Al1 Ga1 S3 in #36 was studied in rev-vdW-DF2, where its optical transition energy (median) equals 6.027 eV.
Within HSE06+BSE, Li1 Na1 Ra1 S4 Sn1 in #82 is found to have an optical transition energy (median) of 6.146 eV.
high-pressure clinoenstatite (MgSiO₃) (+2% isotropic strain within the (100) plane) was studied in DFT-r2SCAN, where its optical transition energy (median) equals 13.45 eV, its energy relative to the unstrained structure equals 4.907 meV per atom and its mean in-plane stress σ_∥ (positive = tensile) equals 3.731 GPa.
Within DFT-PBEsol, InGa4AlN6 in P3 (-0.5% uniaxial strain along [0001]) is found to have an optical transition energy (median) of 7.122 eV, an energy relative to the unstrained structure of 0.307 meV per atom and a uniaxial stress σ (positive in tension) of -1.534 GPa.